DFT results

formula & case & theory & remark & shift of the onset of the O K-edge absorption (relative to the same atom without the defect) [eV] & shift of the centroid of the O K-edge absorption (relative to the same atom without the defect) [eV] \\
\hline
a-InGaZnO$_{4}$ (cooling rate 3 K/ps) & O atom (of a hydroxyl; neighbours In at 2.19 Å (which has 6 O), In at 2.21 Å (6 O), In at 2.26 Å (6 O); H at 1.021 Å; 1.02 Å from the defect) at interstitial H (charge +1; as a hydroxyl; nearest metals Ga at 2.5 Å, Ga at 2.6 Å, In at 2.6 Å, In at 2.7 Å and In at 2.7 Å) & LAK with a full core hole on r²SCAN geometries & such values missed their lab check; a learned potential made the glass & 1.63 & 1.28 \\